BaVS3 (barium vanadium sulfide) [Pnma, no. 62] by r²SCAN → E_hull 9 meV/atom, cohesion energy 4.78 eV atom⁻¹, crystal density 3.98 g cm⁻³; vs measured: BaVS3 (hexagonal, P63/mmc): density 4.28 g/cm³ (X-ray diffraction)